Q: What does r²SCAN+rVV10 give for Al3LaTe6 (space group C2/m, no. 12)?
A: The net spin moment is 0.00 μ_B/atom.

Task: estimate the r²SCAN result for Mg2Cu2O3 (space group P4/mmm, no. 123).
Answer: net spin moment 0.00 μ_B/atom

Task: estimate the HSE result for Sr5GeP2 (space group C2/c, no. 15).
Answer: net spin moment 0.00 μ_B/atom

Q: What does r²SCAN give for OsRe4WC3 (space group P63mc, no. 186)?
A: The net spin moment is 0.00 μ_B/atom.

Task: estimate the r²SCAN result for Mg3GeO5 (space group Pmma).
Answer: net spin moment 0.00 μ_B/atom

Task: estimate the r²SCAN+rVV10 result for Ga2Os (space group I4/mmm, no. 139).
Answer: net spin moment 0.00 μ_B/atom

Q: What does r²SCAN give for FeCoSr4N4 (space group Cm, no. 8)?
A: The net spin moment is 0.00 μ_B/atom.

Task: estimate the r²SCAN result for NiSrC (space group Cm, no. 8) (remark: the magnetic order is undecided).
Answer: net spin moment 0.00 μ_B/atom

Task: estimate the r²SCAN+U result for Ti2YCaO6 (space group Pc, no. 7).
Answer: net spin moment 0.10 μ_B/atom

Q: What does r²SCAN+rVV10 give for Ag4S3O11 (space group P1, no. 1)?
A: The net spin moment is 0.00 μ_B/atom.

Q: What does r²SCAN give for GaPt2B2 (space group P63/mmc, no. 194)?
A: The net spin moment is 0.00 μ_B/atom.

Task: estimate the r²SCAN result for BaTi2Se5 (space group Cm).
Answer: net spin moment 0.00 μ_B/atom

Task: estimate the r²SCAN+rVV10 result for Mg5P2Te2 (space group P42/nmc, no. 137).
Answer: net spin moment 0.00 μ_B/atom

Q: What does r²SCAN give for NiW3 (space group P4/nmm, no. 129)?
A: The net spin moment is 0.00 μ_B/atom.

Q: What does r²SCAN give for CoMo6Ti (space group R-3m, no. 166)?
A: The net spin moment is 0.20 μ_B/atom.

Task: estimate the r²SCAN result for TiHf3N5 (space group P-1, no. 2).
Answer: net spin moment 0.00 μ_B/atom

Task: estimate the r²SCAN+rVV10 result for SnAgBr3 (space group Cm, no. 8).
Answer: net spin moment 0.00 μ_B/atom

As measured, Fe3Y (R-3m) has a saturation moment per atom of 1.25 μB.
Q: What does r²SCAN give for Fe3Y (space group R-3m, no. 166)?
A: The net spin moment is 1.62 μ_B/atom.

Task: estimate the r²SCAN result for Nb5Ge3 (space group I4/mcm, no. 140).
Answer: net spin moment 0.00 μ_B/atom

Task: estimate the r²SCAN result for SnPbO4 (space group P2/c, no. 13).
Answer: net spin moment 0.00 μ_B/atom

Task: estimate the r²SCAN result for MoHf3Mg (space group P3, no. 143).
Answer: net spin moment 0.01 μ_B/atom

Task: estimate the r²SCAN+rVV10 result for Mg2SbI (space group Cmcm, no. 63).
Answer: net spin moment 0.00 μ_B/atom

Q: What does r²SCAN give for Au2Sr3O4 (space group P21/c, no. 14)?
A: The net spin moment is 0.00 μ_B/atom.

Task: estimate the r²SCAN0 result for Na2Se2O7 (space group P-1, no. 2).
Answer: net spin moment 0.00 μ_B/atom

Q: What does r²SCAN give for HfZn4N4 (space group C2/m, no. 12)?
A: The net spin moment is 0.00 μ_B/atom.

Q: What does r²SCAN give for AlSi3 (space group P-1, no. 2)?
A: The net spin moment is 0.00 μ_B/atom.

Task: estimate the r²SCAN+rVV10 result for Mo6SrSe6 (space group P-1, no. 2).
Answer: net spin moment 0.00 μ_B/atom

Task: estimate the r²SCAN result for InIr3B2 (space group P-62m, no. 189).
Answer: net spin moment 0.00 μ_B/atom

Task: estimate the r²SCAN result for AlMg2CuTe4 (space group I-4, no. 82).
Answer: net spin moment 0.00 μ_B/atom

Task: estimate the r²SCAN+rVV10 result for FeCoZnCuS4 (space group P-421m, no. 113).
Answer: net spin moment 0.00 μ_B/atom

Q: What does r²SCAN give for ScAsS (space group Cmcm)?
A: The net spin moment is 0.00 μ_B/atom.

Task: estimate the r²SCAN+U result for CoFe3V2O10 (space group P1).
Answer: net spin moment 0.00 μ_B/atom